Simulation summary

formula, space group, case, theory, remark, result
(100)-oriented NbW4 surface, "C2/m, no. 12", slab thickness = 13.0 Å, HSE06, -, N(E) within ~0.2 eV of E_F 0.434 states/eV per atom
(11-20)-oriented V4W surface, "R-3m, no. 166", slab thickness = 8.5 Å, optB86b-vdW, -, N(E) within ~0.2 eV of E_F 1.314 states/eV per atom
MgPtIn, I4mm, "(100) surface, 8.7 Å film", rev-vdW-DF2, -, N(E) within ~0.2 eV of E_F 0.362 states/eV per atom
TiMo2, I4/mmm, "(110) surface, 4.4 Å film", HSE06, -, N(E) within ~0.2 eV of E_F 0.914 states/eV per atom
(100)-oriented IrPd3 surface, "I4/mmm, no. 139", slab thickness = 7.8 Å, HSE06, -, N(E) within ~0.2 eV of E_F 0.781 states/eV per atom
La3BiSe2, "P-3m1, no. 164", -, HSE06, -, N(E) within ~0.2 eV of E_F 0.375 states/eV per atom
BaMg, -, "thin (101)-oriented layer, thickness: approx. 12 Å", r2SCAN, -, N(E) within ~0.2 eV of E_F 1.043 states/eV per atom
HfTi2C3, I4/mmm, "(100) surface, 9.4 Å film", r²SCAN+SOC, -, N(E) within ~0.2 eV of E_F 0.295 states/eV per atom
YPtSn, P-62m, "(10-10) surface, 6.4 Å film", PBEsol, doubtful, N(E) within ~0.2 eV of E_F 0.687 states/eV per atom
MgLa2Al, "P4/mmm, no. 123", -, HSE06, -, N(E) within ~0.2 eV of E_F 0.713 states/eV per atom; average v_F 2.999 10⁵ m/s
WMn2Al, Fm-3m, "(110) surface, 6.2 Å film", PBEsol, -, N(E) within ~0.2 eV of E_F 0.856 states/eV per atom; spin polarization P close to the Fermi level -21.21 %; maximum atom-resolved spin moment 1.927 μB
(110)-oriented Fe5Co3Pd2 surface, "P4/mmm, no. 123", slab thickness = 7.7 Å, PBEsol, -, N(E) within ~0.2 eV of E_F 0.806 states/eV per atom; maximum atom-resolved spin moment 3.174 μB
(11-20)-oriented Ca2Mg6Y surface, "P6/mmm, no. 191", slab thickness = 13.6 Å, HSE06, doubtful, N(E) within ~0.2 eV of E_F 0.858 states/eV per atom
(100)-oriented Ba2In3Bi2 surface, "C2/m, no. 12", slab thickness = 11.5 Å, r2SCAN, -, N(E) within ~0.2 eV of E_F 0.497 states/eV per atom
YPdAs, -, "thin (100)-oriented layer, approximately 14 Å thick, indexed in the ordered unit cell, with Lu on the outermost Y sites", HSE06, -, N(E) within ~0.2 eV of E_F 0.166 states/eV per atom
(010)-oriented Ag3SF2 surface, "Immm, no. 71", slab thickness = 9.8 Å, HSE06, -, N(E) within ~0.2 eV of E_F 0.213 states/eV per atom
VHf3NbC5, "Imm2, no. 44", -, r²SCAN+SOC, -, N(E) within ~0.2 eV of E_F 0.292 states/eV per atom
(100)-oriented CaIrFeGe2 surface, "I-4m2, no. 119", slab thickness = 8.1 Å, r2SCAN, -, N(E) within ~0.2 eV of E_F 0.398 states/eV per atom; spin polarization P close to the Fermi level 14.46 %; maximum atom-resolved spin moment 2.664 μB
Zr4PtZn, "C2/m, no. 12", -, PBEsol, -, N(E) within ~0.2 eV of E_F 0.700 states/eV per atom
(010)-oriented Hf2MoPtSi2 surface, "Pmc21, no. 26", slab thickness = 15.4 Å, PBEsol, -, N(E) within ~0.2 eV of E_F 0.791 states/eV per atom
(100)-oriented PtAg2 surface, "P2/m, no. 10", slab thickness = 13.9 Å, r²SCAN+SOC, -, N(E) within ~0.2 eV of E_F 0.410 states/eV per atom
(11-20)-oriented Mg3Pd surface, "P63/mmc, no. 194", slab thickness = 4.6 Å, LDA, doubtful, N(E) within ~0.2 eV of E_F 0.428 states/eV per atom
(001)-oriented CaPtGe surface, "P21/c, no. 14", slab thickness = 7.0 Å, HSE06, -, N(E) within ~0.2 eV of E_F 0.448 states/eV per atom
Cr8Ru5, -, "(10-11) film, about 8 Å thick, with Ta for the outermost Cr", PBEsol, -, N(E) within ~0.2 eV of E_F 1.228 states/eV per atom
ScCoPdAl, F-43m, "(110) surface, 4.3 Å film", mBEEF, -, N(E) within ~0.2 eV of E_F 0.576 states/eV per atom; spin polarization P close to the Fermi level -14.03 %; maximum atom-resolved spin moment 1.345 μB
(100)-oriented BaPt2GeBi surface, "P21/m, no. 11", slab thickness = 19.1 Å, HISS, -, N(E) within ~0.2 eV of E_F 0.360 states/eV per atom
(100)-oriented LaNiAs2 surface, "P4/nmm, no. 129", slab thickness = 9.9 Å, PBEsol, -, N(E) within ~0.2 eV of E_F 0.820 states/eV per atom
(100)-oriented FePd3Cu surface, "Cmcm, no. 63", slab thickness = 7.8 Å, LDA, doubtful, N(E) within ~0.2 eV of E_F 0.750 states/eV per atom; spin polarization P close to the Fermi level -59.92 %
(100)-oriented Ta3Ge2 surface, "P4/mbm, no. 127", slab thickness = 10.2 Å, HSE06, -, N(E) within ~0.2 eV of E_F 0.358 states/eV per atom
RuPdGa2, Fm-3m, "(110) surface, 8.5 Å film", BEEF-vdW, -, N(E) within ~0.2 eV of E_F 0.497 states/eV per atom
CrRh8, -, "thin (100)-oriented layer, parent-cubic {110} orientation, thickness of about 8 Å, with replacement of the outermost rhodium by gold", TM, -, N(E) within ~0.2 eV of E_F 1.160 states/eV per atom; spin polarization P close to the Fermi level 21.81 %; maximum atom-resolved spin moment 1.903 μB
(001)-oriented ScPd4As2 surface, "P42/mnm, no. 136", slab thickness = 6.0 Å, HSE06, -, N(E) within ~0.2 eV of E_F 0.331 states/eV per atom